HfZrO4 (hafnium zirconium oxide) (Pc), defect pair of F incorporated on the O sublattice and Ti incorporated on the Hf sublattice (F_{O}–Ti_{Hf}), polar orthorhombic phase, Hf and Zr in alternate (001) planes, charge -1, spin 1, on the O site with 2 Hf and 1 Zr at a mean 2.11 Å, about C1 symmetry, nucleus: Zr with 7 O at 2.05 to 2.26 Å, 3.89 Å from the atom with the most spin; PBEsol on HSE06 geometries (remark: hardly checked against measurements for such a metal; the isotropic part is numerically unsure by about 3 MHz; the isotropic part lacks core polarization); a_iso(⁹¹Zr): -1.25 MHz
monoclinic ZrO2 (P21/c), defect pair of Hf incorporated on the Zr sublattice and La incorporated on the Zr sublattice (Hf_{Zr}–La_{Zr}), charge 0, spin 1/2, about C1 symmetry, nucleus: Zr with 7 O at 2.03 to 2.33 Å, 3.9 Å from the atom with the most spin; HSE06 (remark: a lower, rearranged state exists; the isotropic part is numerically unsure by about 3 MHz; the isotropic part lacks core polarization); a_iso(⁹¹Zr): -5.05 MHz